Computed values

[DFT-r2SCAN] orthorhombic La₈MgGa₂ in Immm: states at the Fermi level = 1.22 per eV per atom
[DFT-HSE06] orthorhombic Y₂InSbO₇ in Imma: computed band gap = 4.03 eV [experiment: Y2InSbO7 (pyrochlore, Fd-3m): optical gap 2.62 eV]